wurtzite GaN in P6_3mc, No. 186, vacancy–Zn defect pair (V_N–Zn_Ga), total spin moment of 1 μB in the +1 charge state and 0 μB in the 0 charge state by DFT (r2SCAN) (remark: one charge is never the lowest (negative U); this method missed its lab check) -> transition level above valence band (+1/0) 0.32 eV, transition level below conduction band (+1/0) 2.05 eV
zircon-type O4SiZr, Ta at the Zr position by DD-RSH-CAM (remark: spin-orbit coupling matters here, and is left out; less sure for a partly filled d or f shell; the carriers may be the host's own; a charge may not be stable; this method missed its lab check) -> transition level above valence band (0/-1) 7.17 eV, transition level below conduction band (0/-1) 0.83 eV
wurtzite AlN in P63mc, Au on Al's site, net spin 2 μB at charge +2 and 3 μB at charge +1 by DD-r2SCAN -> transition level above valence band (+2/+1) 0.35 eV, transition level below conduction band (+2/+1) 6.30 eV
Sc dissolved interstitially in low-k organosilicate glass (SiCOH) with two CH3 groups for every three Si, averaged over the lowest-energy site in each cell by DFT (r2SCAN) (remark: not checked against measurements; the glass is a bond-switching model) -> transition level above valence band (+2/+1) 1.94 eV, transition level above valence band (+1/0) 4.54 eV
zinc blende GeSi, Cu at the Si position, ordered compound, not a random alloy, M_tot(q = -2) = 1 μB, M_tot(q = -3) = 0 μB by HISS (remark: this method missed its lab check) -> transition level above valence band (-2/-3) 1.22 eV, transition level below conduction band (-2/-3) 0.13 eV
HfO4Zr in Pc, No. 7, F at the O position, 1Hf+2Zr-coordinated O site (mean 2.11 Å), net spin polarization 1 μB in the 0 charge state and 0 μB in the -1 charge state by hybrid DFT (HSE06) -> transition level above valence band (0/-1) 5.33 eV, transition level below conduction band (0/-1) 0.29 eV
cubic Y2O3 in Ia-3, vacancy of Y, on the Y site with 6 O neighbours at a mean 2.28 Å, net spin 1 μB at charge 0 and 0 μB at charge -1 by DFT (r2SCAN) (remark: one charge is never the lowest (negative U); this method missed its lab check) -> transition level above valence band (0/-1) 1.22 eV, transition level below conduction band (0/-1) 3.45 eV
rhombohedral BaO3Ti, Nb at the Ti position by hybrid DFT (HSE06) (remark: less sure for a partly filled d or f shell; the host's gap is unsure; this method missed its lab check) -> transition level above valence band (+1/0) 3.45 eV, transition level below conduction band (+1/0) 0.71 eV
1T-HfS2, Pb at the Hf position by r2SCAN+rVV10 with HSE06 band edges (remark: spin-orbit coupling matters here, and is left out; a lower state may be missing; a charge may not be stable) -> transition level above valence band (0/-1) 0.80 eV, transition level below conduction band (0/-1) 1.06 eV
an extra Mo atom in amorphous Ta3N5, mean over cells' lowest sites by PBEsol on r2SCAN geometries (remark: not checked against measurements; a learned potential made the glass) -> transition level above valence band (+6/+4) 0.88 eV, transition level above valence band (+4/+2) 1.06 eV
In_Se in free-standing monolayer 1T-PtSe2 by r2SCAN+rVV10 with spin–orbit coupling (remark: such values missed their lab check) -> transition level above valence band (+1/0) 0.13 eV, transition level below conduction band (+1/0) 1.27 eV, transition level relative to the vacuum level (+1/0) -5.62 eV, transition level above valence band (0/-1) 0.94 eV, transition level below conduction band (0/-1) 0.46 eV, transition level relative to the vacuum level (0/-1) -4.81 eV
diamond-cubic Ge in Fd-3m, Os on Ge's site, in its lowest form at each charge by HSEsol (remark: one charge would lose its carrier to a band) -> transition level above valence band (0/-1) 0.79 eV, pressure coefficient of the transition level's height above the valence band (0/-1) 10 meV/GPa, pressure coefficient of the transition level's depth below the conduction band (0/-1) 39 meV/GPa
MgSe2Zn in P-4m2, No. 115, Sb at the Mg position, alloy with ordered site occupancies by r2SCAN+rVV10 with HSE06 band edges (remark: a charge may not be stable; an unsure finite-size correction; the host's gap may be too narrow) -> transition level above valence band (+3/+2) 0.04 eV, transition level below conduction band (+3/+2) 2.90 eV
zinc blende CSi, F at the C position, total spin moment of 0 μB in the +3 charge state and 1 μB in the +2 charge state by DFT (r2SCAN) (remark: this method missed its lab check) -> transition level above valence band (+3/+2) 0.67 eV, transition level below conduction band (+3/+2) 1.05 eV
m-HfO2, N–Ti defect pair (N_i–Ti_Hf), total magnetic moment 0 μB for q = -1 and 1 μB for q = -2, metastable configuration at q = -1 by DFT (r2SCAN) (remark: one charge is never the lowest (negative U); this method missed its lab check) -> transition level above valence band (-1/-2) 3.56 eV, transition level below conduction band (-1/-2) 1.03 eV
adjacent substitutional iron (on the molybdenum site) and oxygen (on the sulfur site) in free-standing monolayer 2H-MoS2 by r2SCAN+rVV10 (remark: such values missed their lab check) -> transition level above valence band (-1/-2) 2.21 eV, transition level below conduction band (-1/-2) -0.44 eV, transition level relative to the vacuum level (-1/-2) -3.95 eV
AlInP2 in P-4m2, No. 115, Re at the In position by DD-RSH-CAM (remark: spin-orbit coupling matters here, and is left out; less sure for a partly filled d or f shell; a charge may not be stable) -> transition level above valence band (+2/+1) 0.22 eV, transition level below conduction band (+2/+1) 2.15 eV
monoclinic ZrO2 in P21/c, La on Zr's site next to interstitial H, in its lowest form at each charge by DD-r2SCAN (remark: not checked against measurements) -> transition level above valence band (0/-2) 4.50 eV, pressure coefficient of the transition level's height above the valence band (0/-2) -2 meV/GPa, pressure coefficient of the transition level's depth below the conduction band (0/-2) 4 meV/GPa
rhombohedral Bi2Te3, B at the Te position, 6c site, 3 Bi and 2 Te neighbors at an average distance of 3.36 Å by r2SCAN+rVV10 with HSE06 band edges (remark: spin-orbit coupling matters here, and is left out; an unsure finite-size correction; this method missed its lab check) -> transition level above valence band (+5/+4) 0.31 eV, transition level below conduction band (+5/+4) 0.53 eV
β-Ga2O3 in C2/m, Hf on Ga's site next to N on O's site, in its lowest form at each charge by DD-r2SCAN (remark: the pair may not be bound; not checked against measurements) -> transition level above valence band (+2/+1) 1.74 eV, pressure coefficient of the transition level's height above the valence band (+2/+1) -5 meV/GPa, pressure coefficient of the transition level's depth below the conduction band (+2/+1) 49 meV/GPa
ζ-Nb2O5, Pt interstitial by r2SCAN with HSE06 band edges (remark: a lower state may be missing; spin-orbit coupling matters here, and is left out; less sure for a partly filled d or f shell; an unsure finite-size correction; a charge may not be stable; the host's gap is unsure) -> transition level above valence band (+5/+4) 0.68 eV, transition level below conduction band (+5/+4) 3.38 eV
Mg3CdTe4 in P-43m, Nb on Mg's site, an ordered alloy by DD-RSH-CAM (remark: spin-orbit coupling matters here, and is left out; less sure for a partly filled d or f shell) -> transition level above valence band (+2/+1) 0.35 eV, transition level below conduction band (+2/+1) 3.00 eV, transition level above valence band (+1/0) 2.11 eV, transition level below conduction band (+1/0) 1.25 eV
gamma-InSe, Au interstitial by DD-RSH-CAM (remark: a lower state may be missing; spin-orbit coupling matters here, and is left out; less sure for a partly filled d or f shell; this method missed its lab check) -> transition level above valence band (+1/-1) 1.29 eV, transition level below conduction band (+1/-1) 0.16 eV
one additional Mg atom in an H-free amorphous SiOC network with 9% C, averaged over the lowest-energy site in each cell by DD-PBE0 on r2SCAN geometries (remark: not checked against measurements; the glass is a bond-switching model; a charge between them is left out, as it didn't stay on the guest) -> transition level above valence band (+2/0) 4.10 eV
Cu2O in Pn-3m, No. 224, vacancy–Zn defect pair (V_O–Zn_Cu), minimum-energy configuration at every charge state by hybrid DFT (HSE06) (remark: not checked against measurements) -> transition level above valence band (0/-1) 1.87 eV, pressure coefficient of the transition level's height above the valence band (0/-1) 15 meV/GPa, pressure coefficient of the transition level's depth below the conduction band (0/-1) 9 meV/GPa
Al3InP4 in P-43m, No. 215, Sn at the P position, alloy with ordered site occupancies by G₀W₀@r2SCAN + r2SCAN relaxation energies (remark: the host's gap may be too narrow; not converged with the cell's size; not checked against measurements) -> transition level above valence band (+1/0) 0.68 eV, transition level above valence band (0/-1) 1.19 eV
Mn dissolved interstitially in amorphous silicon nitride SiN:H with 20% H, averaged over the lowest-energy site in each cell by PBEsol on r2SCAN geometries (remark: not checked against measurements; the glass is a bond-switching model; the guest binds to a flaw of the glass in some cells) -> transition level above valence band (+2/0) 1.31 eV
Al3As4In in P-43m, No. 215, Li at the In position, alloy with ordered site occupancies by DD-RSH-CAM (remark: not converged with the cell's size; may be too deep) -> transition level above valence band (0/-1) 0.33 eV, transition level below conduction band (0/-1) 1.93 eV, transition level above valence band (-1/-2) 0.64 eV, transition level below conduction band (-1/-2) 1.62 eV
rhombohedral AlLaO3 in R-3c, No. 167, Y at the Al position by DD-RSH-CAM (remark: r2SCAN misplaces the host's 4f levels; the host's gap may be too wide) -> transition level above valence band (+1/0) 1.10 eV, transition level below conduction band (+1/0) 5.32 eV
2H-MoSe2, Sc at the Mo position by hybrid DFT (HSE06) (remark: less sure for a partly filled d or f shell; a charge may not be stable; not checked against measurements) -> transition level above valence band (-2/-3) 1.41 eV, transition level below conduction band (-2/-3) 0.00 eV
MgSe4Zn3 in P-43m, No. 215, Sb at the Mg position, alloy with ordered site occupancies by G₀W₀@r2SCAN + r2SCAN relaxation energies (remark: the host's gap may be too narrow; not converged with the cell's size; not checked against measurements) -> transition level above valence band (+2/+1) 0.75 eV, transition level above valence band (+1/0) 2.35 eV, transition level above valence band (0/-1) 2.69 eV
quartz (O2Si) in P3_221, No. 154, Na–N defect pair (Na_i–N_O), minimum-energy configuration at every charge state by DFT (r2SCAN) (remark: not checked against measurements) -> transition level above valence band (+1/0) 1.74 eV, pressure coefficient of the transition level's height above the valence band (+1/0) 24 meV/GPa, pressure coefficient of the transition level's depth below the conduction band (+1/0) 69 meV/GPa